Calculated properties

WC run on Sc₄TiTe₃ in Pm3̄m, #221 (remark: doubtful) finished: magnetic moment = 0.19 Bohr magnetons per atom
AM05 run on Ca₄Mn₃Zn in Pmm2, #25 finished: magnetic moment = 1.29 Bohr magnetons per atom
TASK run on Fe₅Si₇ in I4mm, #107, -2% (001) biaxial strain finished: magnetic moment = 0.44 Bohr magnetons per atom
HSE run on Mn₅Ga₂Ge in I4̄m2, #119, +2% (001) biaxial strain (remark: not the ground state) finished: magnetic moment = 0.00 Bohr magnetons per atom